DFT results

HSE06 gives Au substituting for V in LuVO4 (C2/c) (1 in 4) a lattice constant c of 10.87 Å, a mean distance from the doped site to its 4 nearest neighbours of 1.953 Å and a change in volume per atom of 0.710 %. r²SCAN predicts that germanium incorporated on the tellurium sublattice in AlCuTe<sub>2</sub> (I-42d, #122) (25% Ge doping) has a lattice constant c of 11.13 Å, a mean distance from the doped site to its 4 nearest neighbours of 2.419 Å and a change in volume per atom of -9.257 %. r²SCAN gives GaAlCoIr<sub>2</sub>HfTi<sub>2</sub> (I2<sub>1</sub>2<sub>1</sub>2<sub>1</sub>, #24) (remark: doubtful) a lattice constant c of 14.53 Å. r²SCAN gives cadmium incorporated on the vanadium sublattice in scheelite-type VScO<sub>4</sub> (I4<sub>1</sub>/a, #88) (1 out of 4) a lattice constant c of 10.37 Å, a mean distance from the doped site to its 4 nearest neighbours of 2.308 Å and a change in volume per atom of 11.73 %. r²SCAN gives zinc incorporated on the palladium sublattice (site 2 of 4) in Pd<sub>9</sub>Hf<sub>2</sub>Mg (P4/mmm, #123) (1 out of 18) a lattice constant c of 11.99 Å, a mean distance from the doped site to its 12 nearest neighbours of 2.824 Å and a change in volume per atom of -0.001 %. r²SCAN+D3(BJ) gives S substituting for Te (3-fold site) in rhombohedral Bi2Te3 (R-3m) (1 in 21) (remark: doubtful: the k-mesh, or the interpolation on it, may be too coarse) a lattice constant c of 31.57 Å and a change in volume per atom of -1.058 %. HSE06 predicts that germanium incorporated on the oxygen sublattice in WBaO<sub>4</sub> (C2/c, #15) (1 out of 16) (remark: doubtful: the cells may differ in a second way, such as a distortion that only some of them made, so their differences needn't come from the stated change) has a lattice constant c of 13.67 Å, a mean distance from the doped site to its nearest neighbour of 2.055 Å and a change in volume per atom of 6.459 %. GGA-PBEsol predicts that molybdenum incorporated on the aluminum sublattice in Al<sub>2</sub>NiO<sub>4</sub> (I4<sub>1</sub>/amd, #141) (1 out of 8) (remark: doubtful) has a lattice constant c of 8.111 Å, a mean distance from the doped site to its 6 nearest neighbours of 2.046 Å and a change in volume per atom of 2.055 %. r²SCAN predicts that hafnium incorporated on the calcium sublattice in GaPt<sub>7</sub>Ca<sub>2</sub>Si<sub>3</sub> (I-4m2, #119) (1 out of 4) has a lattice constant c of 27.39 Å, a mean distance from the doped site to its 14 nearest neighbours of 3.070 Å and a change in volume per atom of -1.381 %. r²SCAN+D3(BJ) predicts that indium incorporated on the tin sublattice (site 5 of 5) in Sn<sub>5</sub>S<sub>9</sub>Se (P3m1, #156) (1 out of 15) (remark: doubtful) has a lattice constant c of 29.85 Å. GGA-PBEsol predicts that nickel incorporated on the indium sublattice (6-fold site) in In<sub>3</sub>S<sub>4</sub> (I4<sub>1</sub>/amd, #141) (1 out of 12) has a lattice constant c of 10.96 Å, a mean distance from the doped site to its 6 nearest neighbours of 2.338 Å and a change in volume per atom of -5.702 %. r²SCAN predicts that phosphorus incorporated on the oxygen sublattice (4-fold site) in MoLa<sub>2</sub>O<sub>6</sub> (I4<sub>1</sub>/acd, #142) (1 out of 24) has a lattice constant c of 32.49 Å, a mean distance from the doped site to its 4 nearest neighbours of 2.559 Å and a change in volume per atom of 2.267 %. r²SCAN gives cerium incorporated on the rhenium sublattice in ReSTe (I-4m2, #119) (1 out of 8) a lattice constant c of 10.62 Å, a mean distance from the doped site to its 3 nearest neighbours of 2.618 Å and a change in volume per atom of 6.111 %. r²SCAN predicts that NiBiF<sub>6</sub> (R-3, #148) has a lattice constant c of 14.35 Å. HSE06 gives indium incorporated on the vanadium sublattice in tetragonal scheelite VBiO<sub>4</sub> (1 out of 4) a lattice constant c of 11.76 Å, a mean distance from the doped site to its 4 nearest neighbours of 2.122 Å and a change in volume per atom of 2.732 %. r²SCAN predicts that bismuth incorporated on the titanium sublattice in D019 InTi<sub>3</sub> (1 out of 18) has a lattice constant c of 4.811 Å, a mean distance from the doped site to its 12 nearest neighbours of 3.018 Å and a change in volume per atom of 2.250 %.